Simulation summary

PbCdTe2 (R-3m), (11-20) facet, 8.8 Å thick / DFT (LDA) / electron affinity χ 4.5 eV
TiFeB2 (Pmn21), (100) facet, 9.1 Å thick / AM05 (remark: not the ground state) / net magnetic moment μ 0.2 μB per atom